DFT results

Formula, Space group, Theory, Result
Ag5Sc2F12, C2/m, r²SCAN, Bader volume averaged over Ag sites 18.8 Å3; Bader volume averaged over Sc sites 8.0 Å3; Bader volume averaged over F sites 12.4 Å3
intermetallic Pt4Cu3Al, I4/mmm, r²SCAN, density of states at the Fermi level with spin-orbit coupling 0.38 per eV per atom; SOC-corrected cohesive energy 4.94 eV per atom